First-principles data

carborundum [P63mc], nitrogen interstitial at the 90-degree Si-core basal-plane Shockley partial, 4H polytype, Burgers vector 1/3⟨1-100⟩, line along ⟨11-20⟩, glide plane (0001), core structure: glide set, with the single-period reconstruction, one defect per 12.3 Å of line by HSE06 on r²SCAN geometries (remark: the same calculation in r2SCAN missed its lab check in Si) -> binding energy to the dislocation (positive if they attract, Fermi level 0.76 eV above the valence band) 4.13 eV, binding energy to the dislocation (positive if they attract, Fermi level 2.61 eV above the valence band) 3.73 eV
gallium monoarsenide [F-43m], iron on the gallium sublattice at the Ga-core Lomer dislocation, Burgers vector 1/2⟨110⟩, line along ⟨110⟩, glide plane (001), core structure: 5/7 ring, one defect per 16.0 Å of line by HSE06 on r²SCAN geometries (remark: the same calculation in r2SCAN missed its lab check in Si; may be much too strong, as the cell's other dislocations add to the shear; includes the potential of a charged line, which depends on the cell; the crystal between the cell's cores is strongly sheared) -> binding energy to the dislocation (positive if they attract, Fermi level 0.28 eV above the valence band) 0.24 eV